Simulation summary

Calculations on tetragonal Pd4Y2P3 (space group I-4m2) with r2SCAN yield an unscreened plasma energy ħω_pl of 2.9 eV, an rms Fermi velocity of 0.49 ×10⁶ m/s, a spin-summed density of states at the Fermi energy of 0.23 per eV per atom, an electron-phonon coupling parameter λep of 0.54, an electron–phonon transport coupling constant λtr of 0.67 and a λtr-weighted median phonon energy of 5.7 meV.